DFT results

HSE06 predicts that ordered In0.6Ga0.2Al0.2Sb (Imm2) has a formation enthalpy of -0.23 eV atom⁻¹.

rVV10 gives Zr2TiSnTe8 (P2/m) a formation enthalpy of -0.58 eV atom⁻¹.

GGA-PBEsol predicts that V3C2 (P4/mbm) has a formation enthalpy of -0.47 eV atom⁻¹.

r²SCAN gives Ba2Ca2Ag4Te3SF4 (I4mm) a formation enthalpy of -2.13 eV atom⁻¹.

HSE06 predicts that YTa3N6 (P21/m) has a formation enthalpy of -1.25 eV atom⁻¹.

r²SCAN gives Pt2NiCu5 (R3m) a formation enthalpy of -0.04 eV atom⁻¹.

LDA gives CaGa4O7 (C2/c) (remark: doubtful: it includes the strain energy of another functional's geometry) a formation enthalpy of -2.38 eV atom⁻¹.

r²SCAN gives Cs2SeO3 (P-3m1) a formation enthalpy of -1.62 eV atom⁻¹.

SevenNet-l3i5 (machine-learned potential) gives Ba2CaSeO6 (Fm-3m) a formation enthalpy of -2.14 eV atom⁻¹.

r2SCAN-L gives ordered Sn0.5Ge0.5Pb3Se4 (Cm) (remark: doubtful: it includes the strain energy of another functional's geometry) a formation enthalpy of -0.41 eV atom⁻¹.

r2SCAN+D3(BJ) predicts that ordered HfSe1.25Te0.75 (Pm) has a formation enthalpy of -1.33 eV atom⁻¹.

PET-OMAD-S+D3(BJ) (machine-learned potential) gives Mg3Se2S (Pm) a formation enthalpy of -1.28 eV atom⁻¹.

LDA predicts that ordered Ga0.75Al0.25As (Amm2) (remark: doubtful: it includes the strain energy of another functional's geometry) has a formation enthalpy of -0.35 eV atom⁻¹.

HSE06 predicts that Mn3FeNi2 (P4/mmm) (remark: doubtful: it includes the strain energy of another functional's geometry) has a formation enthalpy of 0.01 eV atom⁻¹.

HSE06 gives MgRu2Al3 (P4/mmm) (remark: doubtful: it includes the strain energy of another functional's geometry) a formation enthalpy of -0.67 eV atom⁻¹.

HSE06 gives Ag4Zn8Ga (Pmm2) a formation enthalpy of -0.01 eV atom⁻¹.